With PBE, we obtain for the (10-10) face of TiSiC2 (P63mc, No. 186) (14.0 Å thick layer) a calculated band gap of 0.5 eV.
Calculations on the (010) face of GeSiO4 (Cmmm, No. 65) (15.3 Å thick layer) with PBEsol yield a calculated band gap of 2.3 eV.
Calculations on the (001) face of ZrHf2C3 (Immm, No. 71) (9.8 Å thick layer) with PBEsol yield a calculated band gap of 0.0 eV.
Calculations on the (110) surface of BN (F-43m) (9.0 Å film) with HSEsol yield a calculated band gap of 3.7 eV. Experimentally, bulk BN (cubic, F-43m) has a band gap of 6.5 eV.